First-principles data

Crystal & Space group & Method & Formation enthalpy [eV per atom] \\
\hline
LaScNi$_4$ & F$\bar{4}$3m & DFT-r2SCAN & -0.3 \\
HfZr$_2$Pd$_2$ & P4/nmm & DFT-PBEsol & -0.6 \\